| Compound | System | Theory | Remark | Result |
|---|---|---|---|---|
| amorphous Ga-Zn oxide (Ga:Zn = 5:1) | O atom (bonded to 3 Ga; 3.22 Å from the defect) at an O vacancy (charge +2; the missing O was bonded to 3 Ga; nearest metals Ga at 2.0 Å, Ga at 2.1 Å, Ga at 2.7 Å, Ga at 2.9 Å and Ga at 3.3 Å) | r²SCAN | not checked against measurements; a learned potential made the glass; includes a lasting rearrangement of the glass; without the cell's charged background, about 0.2 eV higher per unit of positive charge; with the core hole its sign may differ | initial-state O 1s binding-energy shift (relative to its element's mean in the defect-free film) 0.56 eV; initial-state O 1s binding-energy shift (relative to the same atom without the defect) -0.10 eV |
| amorphous phase of In-Ga-Zn-O with 5:1:6 cation stoichiometry | O atom (bonded to 2 In and 2 Zn; 2.52 Å from the defect) at an O vacancy holding one H (charge -1; as H on metal; the missing O was bonded to 2 In and 2 Zn; nearest metals Zn at 1.8 Å, In at 1.9 Å, In at 1.9 Å, Zn at 2.5 Å and Zn at 3.1 Å) | r²SCAN | not checked against measurements; a learned potential made the glass; the structure isn't a minimum in HSE06; metals trap two of the electrons, and in HSE06 such forms are almost never as stable as charge +1; without the cell's charged background, about 0.2 eV higher per unit of positive charge; with the core hole its sign may differ | initial-state O 1s binding-energy shift (relative to its element's mean in the defect-free film) 0.72 eV; initial-state O 1s binding-energy shift (relative to the same atom without the defect) 0.03 eV |
| amorphous In-Ga oxide (In:Ga = 1:2) | O atom (neighbours Ga at 1.83 Å (which has 4 O), Ga at 1.89 Å (4 O), In at 2.16 Å (4 O)), defect-free, quenched sample 4 | r²SCAN | not checked against measurements; a learned potential made the glass | initial-state O 1s binding-energy shift (relative to its element's mean in the defect-free film) 0.65 eV |
| InGaZnO4 in the amorphous phase | O atom (bonded to 1 In, 1 Ga and 1 Zn; 2.98 Å from the defect) at interstitial H (charge -1; as H on metal; nearest metals Ga at 1.7 Å, Zn at 1.7 Å, Zn at 2.7 Å, Ga at 3.3 Å and Ga at 3.3 Å) | r²SCAN | not checked against measurements; a learned potential made the glass; usually not the lowest form at this charge; includes a lasting rearrangement of the glass; without the cell's charged background, about 0.2 eV higher per unit of positive charge; with the core hole its sign may differ | initial-state O 1s binding-energy shift (relative to its element's mean in the defect-free film) -0.07 eV; initial-state O 1s binding-energy shift (relative to the same atom without the defect) -0.06 eV |
| amorphous GaZnO_x (Ga/Zn = 1/1) | O atom (neighbours Ga at 1.88 Å (which has 4 O), Zn at 1.97 Å (4 O), Ga at 2.00 Å (6 O)), defect-free, melt-quenched sample 7 | r²SCAN | not checked against measurements; a learned potential made the glass | initial-state O 1s binding-energy shift (relative to its element's mean in the defect-free film) -0.01 eV |
| amorphous phase of In-Ga-Zn-O with 4:1:1 cation stoichiometry | O atom (bonded to 2 In and 2 Zn; 2.87 Å from the defect) at an O vacancy with one H 2.6 Å away (charge -1; as H on metal; the missing O was bonded to 3 In and 1 Zn; the metals nearest to the vacant site are Ga at 1.7 Å, In at 1.7 Å, In at 2.5 Å, In at 2.9 Å and Zn at 3.2 Å) | r²SCAN | not checked against measurements; a learned potential made the glass; metals trap two of the electrons, and in HSE06 such forms are almost never as stable as charge +1; without the cell's charged background, about 0.2 eV higher per unit of positive charge; with the core hole its sign may differ | initial-state O 1s binding-energy shift (relative to its element's mean in the defect-free film) -0.36 eV; initial-state O 1s binding-energy shift (relative to the same atom without the defect) 0.09 eV |
| amorphous In-Zn oxide (In:Zn = 2:1) | O atom (bonded to 3 In; 2.97 Å from the defect) at an O vacancy holding one H (charge -1; as H on metal; the missing O was bonded to 2 In and 2 Zn; nearest metals Zn at 2.1 Å, Zn at 2.2 Å, In at 2.5 Å, In at 2.5 Å and In at 3.2 Å) | r²SCAN | not checked against measurements; a learned potential made the glass; the structure isn't a minimum in HSE06; it may ionize in a larger cell; metals trap two of the electrons, and in HSE06 such forms are almost never as stable as charge +1; includes a lasting rearrangement of the glass; without the cell's charged background, about 0.2 eV higher per unit of positive charge; with the core hole its sign may differ | initial-state O 1s binding-energy shift (relative to its element's mean in the defect-free film) 0.03 eV; initial-state O 1s binding-energy shift (relative to the same atom without the defect) 0.07 eV |
| amorphous GaZnO_x (Ga/Zn = 1/5) | O atom (bonded to 4 Zn; to 5 Zn without the defect; 2.54 Å from the defect) at an O vacancy (charge +2; the missing O was bonded to 1 Ga and 2 Zn; nearest metals Ga at 2.4 Å, Zn at 2.7 Å, Zn at 2.7 Å, Zn at 2.7 Å and Zn at 2.8 Å) | r²SCAN | not checked against measurements; a learned potential made the glass; without the cell's charged background, about 0.2 eV higher per unit of positive charge; with the core hole its sign may differ | initial-state O 1s binding-energy shift (relative to its element's mean in the defect-free film) 0.42 eV; initial-state O 1s binding-energy shift (relative to the same atom without the defect) 0.24 eV |